{"compound": "MgZn3S2Se2", "space_group": "Cmm2", "method": "r²SCAN", "lowest optical phonon at the zone centre (negative if imaginary) [cm⁻¹]": 77.85, "mean electronic relative permittivity": 5.379, "long-wavelength refractive index (mean over directions)": 2.319}
{"compound": "Zr2VCN", "space_group": "C2", "method": "PBEsol", "lowest optical phonon at the zone centre (negative if imaginary) [cm⁻¹]": 125.0, "electron-phonon coupling constant λ": 0.327, "electrons' mean free path at 300 K [nm]": 4.483}
{"compound": "orthorhombic WP", "system": "+2% equibiaxial strain in (010)", "method": "PBEsol", "lowest optical phonon at the zone centre (negative if imaginary) [cm⁻¹]": 116.5}
{"compound": "CsLiCdSe2", "space_group": "I-4m2", "method": "PET-OMat-S (machine-learned potential)", "lowest optical phonon at the zone centre (negative if imaginary) [cm⁻¹]": 41.70}
{"compound": "PdMgF6", "space_group": "R-3", "method": "r²SCAN", "lowest optical phonon at the zone centre (negative if imaginary) [cm⁻¹]": 145.8, "mean lattice thermal conductivity at 300 K [W/(m K)]": 10.32, "lattice thermal conductivity across the c axis at 300 K [W/(m K)]": 8.964, "lattice thermal conductivity along the c axis at 300 K [W/(m K)]": 13.04, "mean lattice thermal conductivity at 300 K with a single isotope of each element [W/(m K)]": 10.40}
{"compound": "Ir2RhNi", "space_group": "I-4m2", "method": "PET-OMat-S (machine-learned potential)", "lowest optical phonon at the zone centre (negative if imaginary) [cm⁻¹]": 137.9}
{"compound": "Be5Cu", "space_group": "F-43m", "method": "PBEsol", "lowest optical phonon at the zone centre (negative if imaginary) [cm⁻¹]": 251.4, "electron-phonon coupling constant λ": 0.331, "electrons' mean free path at 300 K [nm]": 16.57}
{"compound": "BaMg2Au2", "space_group": "I4/mmm", "method": "LDA", "lowest optical phonon at the zone centre (negative if imaginary) [cm⁻¹]": 73.88}
{"compound": "Ge3Si7", "space_group": "R3m", "system": "+1.5% biaxial strain in the (0001) plane", "method": "MACE-MPA-0 (machine-learned potential)", "lowest optical phonon at the zone centre (negative if imaginary) [cm⁻¹]": 61.51}
{"compound": "Ga2BP3", "space_group": "P3m1", "method": "LDA", "lowest optical phonon at the zone centre (negative if imaginary) [cm⁻¹]": 75.47}
{"compound": "ZrRhAl2", "space_group": "Cmcm", "method": "PET-OMat-S (machine-learned potential)", "lowest optical phonon at the zone centre (negative if imaginary) [cm⁻¹]": 110.2}
{"compound": "Hf3Sn", "space_group": "P63/mmc", "method": "PBEsol", "lowest optical phonon at the zone centre (negative if imaginary) [cm⁻¹]": 48.93}
{"compound": "Sc3Pd2Zn", "space_group": "P4/mmm", "method": "HSE06", "lowest optical phonon at the zone centre (negative if imaginary) [cm⁻¹]": 86.10}
{"compound": "Cu3Al", "space_group": "Imm2", "method": "PET-OMat-S (machine-learned potential)", "lowest optical phonon at the zone centre (negative if imaginary) [cm⁻¹]": 103.8}
{"compound": "SbRh3", "space_group": "Pm-3m", "method": "LDA", "lowest optical phonon at the zone centre (negative if imaginary) [cm⁻¹]": 124.7}
{"compound": "Cr2Mn3Al", "space_group": "P4/mmm", "system": "+1.5% biaxial strain in the (001) plane", "method": "r²SCAN", "lowest optical phonon at the zone centre (negative if imaginary) [cm⁻¹]": 99.85}
{"compound": "TaPd", "space_group": "P4/nmm", "system": "+1.5% biaxial strain in the (001) plane", "method": "r²SCAN", "lowest optical phonon at the zone centre (negative if imaginary) [cm⁻¹]": 130.1}
{"compound": "PdAg5", "space_group": "Cmmm", "system": "+1.6% equibiaxial strain in (100)", "method": "PBEsol", "lowest optical phonon at the zone centre (negative if imaginary) [cm⁻¹]": 93.78}
{"compound": "AlSiS", "space_group": "R-3m", "method": "r2SCAN+D3(BJ)", "lowest optical phonon at the zone centre (negative if imaginary) [cm⁻¹]": 78.13, "mean lattice thermal conductivity at 300 K [W/(m K)]": 30.46, "lattice thermal conductivity across the c axis at 300 K [W/(m K)]": 43.89, "lattice thermal conductivity along the c axis at 300 K [W/(m K)]": 3.597, "mean lattice thermal conductivity at 300 K with a single isotope of each element [W/(m K)]": 31.15}
{"compound": "YTlSTe", "space_group": "R3m", "method": "HSE06", "lowest optical phonon at the zone centre (negative if imaginary) [cm⁻¹]": 45.22}
{"compound": "LiMgHgAs", "space_group": "F-43m", "method": "PET-OMat-S (machine-learned potential)", "lowest optical phonon at the zone centre (negative if imaginary) [cm⁻¹]": 67.37}
{"compound": "Ti4WCo3", "space_group": "P4/mmm", "method": "PBEsol", "lowest optical phonon at the zone centre (negative if imaginary) [cm⁻¹]": 68.63}
{"compound": "KScO2", "space_group": "P4/nmm", "method": "r²SCAN", "lowest optical phonon at the zone centre (negative if imaginary) [cm⁻¹]": 104.6, "mean lattice thermal conductivity at 300 K [W/(m K)]": 5.972, "lattice thermal conductivity across the c axis at 300 K [W/(m K)]": 6.966, "lattice thermal conductivity along the c axis at 300 K [W/(m K)]": 3.983, "mean lattice thermal conductivity at 300 K with a single isotope of each element [W/(m K)]": 5.996}
{"compound": "delafossite PdCoO2", "space_group": "R-3m", "system": "-0.75% uniaxial strain along [1-100]", "method": "PBEsol", "lowest optical phonon at the zone centre (negative if imaginary) [cm⁻¹]": 160.8}
{"compound": "RuPdZn2", "space_group": "P4/mmm", "method": "PET-OMAD-S (machine-learned potential)", "lowest optical phonon at the zone centre (negative if imaginary) [cm⁻¹]": 68.34}
{"compound": "C16 Zr2Ni", "space_group": "I4/mcm", "system": "+0.75% uniaxial strain along [110]", "method": "EAM (force field)", "lowest optical phonon at the zone centre (negative if imaginary) [cm⁻¹]": 95.45}
{"compound": "RbNaSe", "space_group": "P4/nmm", "method": "MACE-MPA-0 (machine-learned potential)", "lowest optical phonon at the zone centre (negative if imaginary) [cm⁻¹]": 57.00}
{"compound": "MgCu2SiTe3Se", "space_group": "Cm", "method": "r²SCAN", "lowest optical phonon at the zone centre (negative if imaginary) [cm⁻¹]": 52.82}
{"compound": "KBa2InBr6", "space_group": "R3", "method": "PBEsol", "lowest optical phonon at the zone centre (negative if imaginary) [cm⁻¹]": 33.86, "mean electronic relative permittivity": 3.200, "long-wavelength refractive index (mean over directions)": 1.789, "birefringence (extraordinary less ordinary index)": -0.030}
{"compound": "TiRhAs", "space_group": "P-62m", "method": "HSE06", "lowest optical phonon at the zone centre (negative if imaginary) [cm⁻¹]": -79.61}
{"compound": "HgGaBr4", "space_group": "P-1", "method": "rVV10", "lowest optical phonon at the zone centre (negative if imaginary) [cm⁻¹]": 21.59}
{"compound": "Ra3CaO4", "space_group": "Cmmm", "method": "r2SCAN+D4", "lowest optical phonon at the zone centre (negative if imaginary) [cm⁻¹]": -132.9, "mean electronic relative permittivity": 3.960, "long-wavelength refractive index (mean over directions)": 1.990}